Simulation summary

[LAK on r2SCAN geometries] amorphous InGaZnO4 of low density (5.24 g/cm³), O atom (bonded to 1 Ga and 3 Zn; 3.41 Å from the defect) at an O vacancy (charge 0; the missing O was bonded to 2 Ga and 1 Zn; nearest metals Ga at 1.4 Å, Ga at 1.6 Å, Zn at 2.2 Å, Ga at 3.3 Å and In at 3.3 Å) (remark: such values missed their lab check; a learned potential made the glass): C_Q (e²qQ/h) of ¹⁷O = 2.07 MHz